First-principles data

[r2SCAN] Y3Rh3Ga8(123) slab in Immm: work function Φ = 4.16 eV
[r2SCAN] Y2Mo3Si4(011) slab in P21/c: γ_surf = 1.95 J/m^2
[r²SCAN+rVV10] Al2SeO6 in P42/mnm: average volume per atom = 8.8 Å³/atom
[r2SCAN] wolframite indium tantalate(11-1) slab in P2/c: γ_surf = 1.07 J/m^2
[r²SCAN+U, of the electrons alone, at long wavelengths] nickel dioxide (NiO2) in R-3m: birefringence = 1.601, refraction index = 2.976
[r2SCAN] PdO2 in P42/mnm (remark: the magnetic order is undecided): largest atom-resolved magnetic moment = 0.05 Bohr magnetons, μ_0M = 0.05 T, magnitude of the spin polarisation P at the Fermi energy = 29 %, FM stabilisation energy against the most favourable competing order = 0.0 meV per magnetic atom
[PBEsol] Ta2VB4 in Immm: volumetric mass density = 11.15 g cm⁻³, energy relative to competing phases = 53 meV per atom, Fermi-level density of states = 0.38 per eV per atom
[r²SCAN+rVV10] La10Bi3Te3 in P-62m: magnetization M = 0.00 μ_B/atom
[r²SCAN+rVV10] D019 WIr3(10-13) slab: γ_surf = 3.63 J/m^2
[r2SCAN] Y24Al7OsO48 in Cm: average volume per atom = 13.1 Å³/atom
[derived from HSE06, and from the study of doping limits (r²SCAN, against HSE06's band edges)] Sc11Ta3O24 in P1: width of the Fermi-level window between the doping limits = 2.08 eV
[r2SCAN] SrLaMnNbO6(010) slab in Pc: ionization potential (IP) = 4.41 eV
[r2SCAN] Ca2BeN2 in P21/c, neutral vacant Be site (Va_Be), Be-rich: defect formation energy = 4.51 eV
[r²SCAN+rVV10] Sc6GeTe5(131) slab in C2/m: γ_surf = 0.63 J/m^2
[r2SCAN] beta-sodium gallate: volumetric mass density = 3.95 g cm⁻³, cohesive energy of the solid = 4.46 eV atom⁻¹; vs experiment: density = 3.91 g/cm³ (β-NaFeO2 type)
[r²SCANh] BiNb3O9 in P21, no spin: calculated minimum vertical gap between the valence and conduction bands = 3.79 eV, volumetric mass density = 6.20 g cm⁻³
[r²SCAN+D4] ZrNb2Te6(0001) slab in P-31m: work function Φ = 4.80 eV
[r²SCAN+rVV10] LaFeB in P4/nmm: energy of exfoliation = 73.3 meV/Å^2
[r2SCAN] Hf3CP(130) slab in Cmcm: work function Φ = 3.71 eV
[the study of a defect (r²SCAN, against HSE06's band edges)] Hf7SiO16 in P1, C at an interstitial site (C_i): defect formation energy E_f (E_F at midgap, most favorable chemical potentials) = 4.04 eV, midgap interstitial formation energy E_form relative to the elemental phase = 4.04 eV
[r²SCAN+rVV10] Heusler Co2NbAl in Fm-3m: average volume per atom = 13.0 Å³/atom
[r²SCAN+rVV10] MgV2O5 in Cmcm: volumetric mass density = 3.43 g cm⁻³, energy relative to competing phases = 54 meV per atom, cohesive energy of the solid = 6.00 eV atom⁻¹
[r2SCAN] rubidium scandium double tungstate (RbScW2O8) in P-3m1: volumetric mass density = 4.67 g cm⁻³, energy relative to competing phases = 9 meV per atom, cohesive energy of the solid = 6.29 eV atom⁻¹
[r2SCAN] Ag16AlB15Se32(100) slab in I-4: γ_surf = 0.49 J/m^2